First-principles data

CsP$_7$ (Pbcm, No. 57) (temperature: 600 K) was studied in r2SCAN+rVV10, where its κ$_L$ ∥ a (within one 100 nm grain) equals 0.30 W m⁻¹ K⁻¹, its intragrain lattice thermal conductivity along b for a grain size of 100 nm equals 0.29 W m⁻¹ K⁻¹ and its κ$_L$ ∥ c (within one 100 nm grain) equals 1.1 W m⁻¹ K⁻¹.